Computed values

When [V(H3SiO4)(H2O)5]²⁺ dissolved in water (octahedral, triplet, ligand bound by 1 O, protonated at O ×3; ligand, in any protonation state: silicate) is calculated with ωB97M-V/SMD//B3LYP-D4 with no outer waters, the Wiberg bond order from V to the ligand's O is 0.75, the lowest Wiberg bond order from V to water is 0.32 and the highest Wiberg bond order from V to water is 0.36.
When Gd on Zn's site in MgZnSe2 (P-4m2) (an ordered alloy) is calculated with DD-RSH-CAM (remark: the carriers may be the host's own; a further charge may be stable; this method missed its lab check), the highest stable charge is 1 e.
When the dissociation of adsorbed HCOOH into adsorbed HCOO and H on CO-precovered Ir(111) (7.8 CO per nm²) (1.03 nm² cell) is calculated with harmonic transition-state theory on rev-vdW-DF2 (remark: this method missed its lab check on clean surfaces' barriers; the layer rearranges into a higher form than its reference, and a lower one may exist; any barrier to entering the layer is left out), the log10 of the reaction probability per collision from the gas (300 °C, if the layer doesn't block it) is -2.9.
When SiH3CH3 adsorbed on the Si-terminated (111) face of CoSi2 after preadsorption of 1.8 PF3 species per nm² (1.12 nm² cell) is calculated with rev-vdW-DF2, the net Bader charge on the adsorbate is -0.01 e, the work function change on adsorption is -0.11 eV and the highest harmonic wavenumber of the adsorbate is 3022 cm-1.
When the product complex of the gas-phase protolysis Ru(Me-amd)2(CO)2 + HCOOH → Ru(Me-amd)(HCOO)(CO)2 + HMe-amd (singlet; HMe-amd: N,N'-dimethylacetamidine, Me-amd: N,N'-dimethylacetamidinate) is calculated with ωB97X-D3(BJ), the Ru-N distance (bond that the reaction breaks) is 2.13 Å, the Ru-N Mayer bond order (bond that the reaction breaks) is 0.40, the H-O distance (bond that the reaction breaks) is 1.84 Å, the H-O Mayer bond order (bond that the reaction breaks) is 0.15, the Ru-O distance (bond that the reaction forms) is 2.12 Å and the Ru-O Mayer bond order (bond that the reaction forms) is 0.47.
When the point defect C(Al) in corundum (Al2O3) (net spin 0 μB at charge -1 and 1 μB at charge -2, in a metastable form at charge -1) is calculated with HISS (remark: it has rearranged away from the named sites; one charge is never the lowest (negative U); such values missed their lab check), the vertical emission energy if radiative (electron capture at charge -1) is 0.94 eV, the vertical photoionization energy (electron release from charge -2) is 6.11 eV, the vertical emission energy if radiative (hole capture at charge -2) is 3.34 eV and the vertical photoionization energy (hole release from charge -1) is 8.50 eV.
We ran r2SCAN on an O atom (bonded to 2 Ga and 2 Zn at 1.86 to 2.22 Å) in amorphous ternary oxide containing gallium and zinc in a mole ratio of 1 to 1 (defect-free, quenched sample 7) (remark: such values missed their lab check; a learned potential made the glass) and found that its quadrupole coupling C_Q of ¹⁷O is -2.97 MHz and its field-gradient asymmetry η is 0.75.
We ran DD-r2SCAN on O(C)–H(i) in 4H-CSi (on the quasi-cubic site of C, net spin 1 μB at charge 0 and 0 μB at charge -1, in a metastable form at charge 0) (remark: one vibration describes it poorly; such values missed their lab check) and found that its Huang Rhys factor (charge 0, from the geometry of charge -1) is 31, its effective phonon energy (charge 0, along the 0/-1 configuration coordinate) is 50 meV, its effective phonon energy (charge -1, along the 0/-1 configuration coordinate) is 52 meV and its emission width at 0 K (hole capture at charge -1) is 0.43 eV.
When the point defect N(O) in monoclinic O2Zr (on the O site with 3 Zr neighbours at a mean 2.09 Å, net spin 1 μB at charge +2 and 0 μB at charge +1, in a metastable form at charge +1) is calculated with r2SCAN (remark: it has rearranged away from the named sites; one charge is never the lowest (negative U); such energies were too low in their lab check), the vertical emission energy if radiative (electron capture at charge +2) is 1.55 eV.
We ran r2SCAN+rVV10 on Hf0.75Zr0.25O2 in the tetragonal P42/nmc structure with Ba replacing 6.25% of the cations, charge-balanced by vacancies on 3.12% of the O sites (stress-free, one quasi-random Hf23Zr7Ba2O62 cell) (remark: not checked against measurements; the tetragonal cell is distorted, and is tetragonal only on average) and found that its Hill bulk modulus is 205 GPa and its Hill shear modulus is 78 GPa.
When an O atom (bonded to 3 In at 2.01 to 2.20 Å) in amorphous In-Ga oxide (In:Ga = 3:1) (defect-free, quenched sample 5) is calculated with r2SCAN (remark: such values missed their lab check; a learned potential made the glass), the quadrupole coupling C_Q of ¹⁷O is 4.72 MHz and the field-gradient asymmetry η is 0.81.
We ran PBEsol on Al-substituted Zn0.67Mg0.33O in the rocksalt structure (cation-site occupancy: 12.5% Al, 6.25% compensating vacancies) (stress-free, one quasi-random Zn23Mg16Al6O48 cell) (remark: the same calculation in r2SCAN+rVV10 missed its lab check) and found that its energy relative to the wurtzite phase is -5.4 meV per formula unit.
We ran r2SCAN+rVV10 on wurtzite GaN co-doped with Be (4.17% of cation sites) and Si (4.17% of cation sites) (stress-free, one quasi-random Ga44Be2Si2N48 cell, single domain) (remark: this method missed its lab check) and found that its piezoelectric constant d33 is 2.5 pm/V, its piezoelectric constant d31 is -1.3 pm/V, its piezoelectric constant d15 is -2.8 pm/V and its piezoelectric constant d33,f of a clamped film (along c) is 1.84 pm/V.
When an N atom (in C6H18N3Ti; bonded to 2 C and Ti, and to Co of the surface) of the adsorbed product of the step Ti(NMe2)4 → Ti(NMe2)3* + NMe2* on pristine Co(0001) (coverage 1.19 per nm²) is calculated with r2SCAN ΔSCF on r2SCAN+rVV10 geometries (remark: not checked against measurements; the product may have lower forms), the core-level N 1s binding-energy shift (relative to N bonded to 2 C and Ti in gaseous Ti(NMe2)4, after adding the adsorbate-free surface's work function) is 0.45 eV, the initial-state part of the N 1s shift (relative to N bonded to 2 C and Ti in gaseous Ti(NMe2)4, after adding the adsorbate-free surface's work function) is 2.58 eV and the final-state (screening) part of the N 1s shift (relative to N bonded to 2 C and Ti in gaseous Ti(NMe2)4, after adding the adsorbate-free surface's work function) is -2.13 eV.
When Ni(CH2CHCH2)2* → Ni(CH2CHCH2)(CH2CCH2)* + H* on the Si-terminated NiSi2(111) surface with 2.6 N(CH3)2/nm² preadsorbed (1.15 nm² cell) is calculated with r2SCAN+rVV10//rev-vdW-DF2 (remark: the same calculation in rev-vdW-DF2 missed its lab check on clean surfaces' barriers; the barrier may be too low, as DFT didn't follow the whole path), the activation barrier from the adsorbed reactant is 1.63 eV, the energy of the transition state relative to the gas-phase reactant is -0.73 eV and the energy of the transition state less that on the clean surface, both relative to the gas is 0.95 eV.
We ran HSE06 on r2SCAN geometries on an O atom (bonded to 2 In, 1 Ga and 2 Zn at 2.08 to 2.33 Å) in amorphous InGaZnO_x (In/Ga/Zn molar ratio 3/1/1) (defect-free, quenched sample 8) (remark: such values missed their lab check; a learned potential made the glass) and found that its quadrupole coupling C_Q of ¹⁷O is 2.28 MHz.